DFT results

| Compound | System | Functional | Remark | Energy difference from the polar Pca2_1 phase, E − E(Pca2_1) [meV per formula unit] |
|---|---|---|---|---|
| monoclinic (P21/c) ZrO2 with Zn on 6.25% of the cation sites and Mo on 6.25% of the cation sites | stress-free, one quasi-random Zr28Zn2Mo2O64 cell | r²SCAN | not checked against measurements | -41.4 |
| monoclinic (P21/c) Hf0.5Zr0.5O2 with Sc on 12.5% of the cation sites and W on 6.25% of the cation sites | stress-free, one quasi-random Hf13Zr13Sc4W2O64 cell | r2SCAN+rVV10 | not checked against measurements | -46.6 |
| antipolar Pbca-ZrO2 with 3.12% of the host cations replaced by strontium and 3.12% by tungsten | cell and ions relaxed to zero stress, single Zr30SrWO64 SQS cell | HSE06 on r2SCAN+rVV10 geometries | not checked against measurements | -7.5 |
| Sc+Mo co-substituted ZrO2 with the tetragonal P42/nmc structure (cation-site fractions: 6.25% Sc, 3.12% Mo) | cell and ions relaxed to zero stress, single Zr29Sc2MoO64 SQS cell | LDA | the same calculation in r2SCAN+rVV10 missed its lab check | 2.8 |
| monoclinic (P21/c) Hf0.5Zr0.5O2 with N on 1.56% of the anion sites and F on 1.56% of the anion sites | cell and ions relaxed to zero stress, single Hf16Zr16O62NF SQS cell | r²SCAN | not checked against measurements | -58.2 |
| Mg-Nb co-doped m-ZrO2 (P21/c), 6.25 cat% Mg and 12.5 cat% Nb | cell and ions relaxed to zero stress, single Zr26Nb4Mg2O64 SQS cell | r2SCAN+rVV10 | not checked against measurements | -45.9 |
| antipolar Pbca-HfO2 with 3.12% of the host cations replaced by magnesium and 3.12% by tungsten | cell and ions relaxed to zero stress, single Hf30MgWO64 SQS cell | PBEsol | not checked against measurements | -16.5 |
| Sr+W co-substituted Hf0.5Zr0.5O2 with the tetragonal P42/nmc structure (cation-site fractions: 3.12% Sr, 3.12% W) | cell and ions relaxed to zero stress, single Hf15Zr15SrWO64 SQS cell | PBEsol | the same calculation in r2SCAN+rVV10 missed its lab check | 29.9 |
| non-polar orthorhombic (Pbcn) HfO2 with La on 6.25% of the cation sites, compensating vacancies on 1.56% of the O sites and uncompensated vacancies on 3.12% of the O sites | stress-free, one quasi-random Hf30La2O61 cell | r²SCAN | not checked against measurements; an electronic state is unsure | 39.9 |
| antipolar orthorhombic (Pbca) Hf0.5Zr0.5O2 with S on 1.56% of the anion sites | cell and ions relaxed to zero stress, single Hf16Zr16O63S SQS cell | LDA | not checked against measurements | -17.6 |
| Y-doped antipolar orthorhombic Pbca Hf0.25Zr0.75O2 with 6.25% Y on the cation sites and 1.56% charge-compensating O vacancies on the O sites | cell and ions relaxed to zero stress, single Zr23Hf7Y2O63 SQS cell | r2SCAN+rVV10 | not checked against measurements | -11.0 |
| Sc+Mo co-substituted HfO2 with the tetragonal P42/nmc structure (cation-site fractions: 6.25% Sc, 3.12% Mo) | cell and ions relaxed to zero stress, single Hf29Sc2MoO64 SQS cell | LDA | the same calculation in r2SCAN+rVV10 missed its lab check | 52.6 |
| t-phase ZrO2 (P42/nmc) with 6.25% Pr (cation-site basis) and 1.56% compensating O vacancies (O-site basis) | cell and ions relaxed to zero stress, single Zr30Pr2O63 SQS cell | LDA | the same calculation in r2SCAN+rVV10 missed its lab check | -16.9 |
| antipolar orthorhombic (Pbca) Hf0.75Zr0.25O2 with Gd on 12.5% of the cation sites and compensating vacancies on 3.12% of the O sites | stress-free, one quasi-random Hf21Zr7Gd4O62 cell | HSE06 on r2SCAN+rVV10 geometries | not checked against measurements | 1.3 |
| La-doped monoclinic Hf0.25Zr0.75O2 (P21/c) with La on 6.25% of cation sites and charge-compensating vacancies on 1.56% of O sites | cell and ions relaxed to zero stress, single Zr23Hf7La2O63 SQS cell | HSE06 on r2SCAN+rVV10 geometries | not checked against measurements | -35.7 |
| Mg-doped monoclinic Hf0.75Zr0.25O2 (P21/c) with Mg on 6.25% of cation sites and charge-compensating vacancies on 3.12% of O sites | cell and ions relaxed to zero stress, single Hf23Zr7Mg2O62 SQS cell | r2SCAN+rVV10 | not checked against measurements | -44.8 |
| tetragonal (P42/nmc) HfO2 with Ca on 3.12% of the cation sites and Mo on 3.12% of the cation sites | stress-free, one quasi-random Hf30CaMoO64 cell | r2SCAN+rVV10 | this method missed its lab check | 45.7 |
| aluminum-substituted tetragonal ZrO2 (P42/nmc) with a cation doping level of 6.25%, a compensating vacancy concentration of 1.56% of O sites and sequential dopant filling of adjacent cation layers parallel to (010) of the ferroelectric phase | fully relaxed Zr30Al2O63 supercell | HSE06 on r2SCAN+rVV10 geometries | the same calculation in r2SCAN+rVV10 missed its lab check | -11.8 |
| tetragonal (P42/nmc) Hf0.5Zr0.5O2 with Se on 6.25% of the anion sites | cell and ions relaxed to zero stress, single Hf16Zr16O60Se4 SQS cell | HSE06 on r2SCAN+rVV10 geometries | the same calculation in r2SCAN+rVV10 missed its lab check; the tetragonal cell is distorted, and is tetragonal only on average | 24.7 |
| Sc-doped monoclinic Hf0.25Zr0.75O2 (P21/c) with Sc on 6.25% of cation sites and charge-compensating vacancies on 1.56% of O sites | cell and ions relaxed to zero stress, single Zr23Hf7Sc2O63 SQS cell | LDA | not checked against measurements | -42.0 |
| non-polar orthorhombic (Pbcn) HfO2 with S on 6.25% of the anion sites | stress-free, Hf32O60S4 cell | LDA | not checked against measurements | 65.6 |
| antipolar orthorhombic (Pbca) ZrO2 with Se on 6.25% of the anion sites | stress-free, Zr32O60Se4 cell | LDA | not checked against measurements | -0.4 |
| non-polar Pbcn phase of HfO2 with 3.12% of the cations replaced by Ba and 6.25% by Nb | cell and ions relaxed to zero stress, single Hf29Nb2BaO64 SQS cell | r²SCAN | not checked against measurements | 2.6 |
| La,Si-codoped m-HfO2 (P21/c), 12.5% La and 6.25% Si per cation site, compensating V_O on 3.12% of O sites | cell and ions relaxed to zero stress, single Hf26La4Si2O62 SQS cell | r²SCAN | not checked against measurements; a more distorted form of the stress-free monoclinic phase is lower | 8.1 |